Formula	Case	Method	Remark	Result
an O vacancy near the interface of amorphous Al2O3 on SnO(001)	6.0 Å into the amorphous Al2O3 from interface 1, total charge 0, reaction: the O vacancy + H2 → 2 H on its cations	RPBE	one path at one site in one model; not checked against measurements	initial-state energy relative to the isolated neutral site and gas-phase H₂ 0.58 eV; transition-state energy, ETS, with the bare neutral site and H₂ in the gas phase as the energy zero 1.13 eV; final-state energy on the reaction path, measured from the unreacted neutral site and isolated H₂ -0.69 eV
an O vacancy near the interface of Al2SiO5 on GaN(0001)	5.0 Å into the amorphous Al2SiO5 from interface 1, the Ga face, (0001), of GaN against Al2SiO5, total charge 0, reaction: the O vacancy + H2 → 2 H on its cations	RPBE	one path at one site in one model; may include a change elsewhere in the stack; not checked against measurements	initial-state energy relative to the isolated neutral site and gas-phase H₂ 0.41 eV; transition-state energy, ETS, with the bare neutral site and H₂ in the gas phase as the energy zero 2.11 eV; final-state energy on the reaction path, measured from the unreacted neutral site and isolated H₂ -0.08 eV
regular Si-O bond near the interface of Si₄O₅N₂ on Si(001)	1.3 Å into the Si from interface 2, total charge 0, reaction: Si-O + H2 → Si-H + H-O	r2SCAN	one path at one site in one model; not checked against measurements	initial-state energy relative to the isolated neutral site and gas-phase H₂ 1.04 eV; transition-state energy, ETS, with the bare neutral site and H₂ in the gas phase as the energy zero 2.19 eV; final-state energy on the reaction path, measured from the unreacted neutral site and isolated H₂ 1.10 eV
O vacancy near the HfO₂/Ga-terminated GaAs(001) interface	0.1 Å into the GaAs from interface 1, the upper cation-terminated (001) face of GaAs against HfO2, total charge 0, reaction: the O vacancy + H2 → 2 H on its cations	r2SCAN+rVV10	one path at one site in one model; not checked against measurements	initial-state energy relative to the isolated neutral site and gas-phase H₂ 0.27 eV; transition-state energy, ETS, with the bare neutral site and H₂ in the gas phase as the energy zero 1.71 eV
oxygen vacancy near the a-HfO₂/a-SiO₂ interface (model 2)	1.8 Å into the amorphous HfO2 from interface 1, total charge 0, reaction: among the atoms of the O vacancy + H2, a step that breaks Hf-O, Hf-O, Hf-H, Hf-H, Hf-O and Hf-O and forms Hf-H, Hf-H, Hf-O and Hf-H	r2SCAN	one path at one site in one model; not checked against measurements	initial-state energy relative to the isolated neutral site and gas-phase H₂ -1.02 eV; final-state energy on the reaction path, measured from the unreacted neutral site and isolated H₂ -1.77 eV
regular La-O bonding site near the all-amorphous interface of La₂O₃ on HfO₂	0.9 Å into the amorphous HfO2 from interface 1, total charge 0, reaction: La-O + H2 → La-H + H-O	HISS	one path at one site in one model; the H2 is bound to the site; not checked against measurements	initial-state energy relative to the isolated neutral site and gas-phase H₂ 1.26 eV; transition-state energy, ETS, with the bare neutral site and H₂ in the gas phase as the energy zero 1.73 eV; final-state energy on the reaction path, measured from the unreacted neutral site and isolated H₂ 1.31 eV